Calculated properties

compound & symmetry & functional & result \\
\hline
C$_7$H$_{14}$ClN$_{10}$NdO$_6$ & P$\bar{1}$ & r2SCAN+rVV10 & H–Cl nearest-neighbor distance 2.15 Å; Nd–O nearest-neighbor distance 2.35 Å \\
Mn$_2$NbSi & Fm$\bar{3}$m & r2SCAN meta-GGA & Mn–Nb nearest-neighbor distance 2.63 Å; Mn–Si nearest-neighbor distance 2.63 Å \\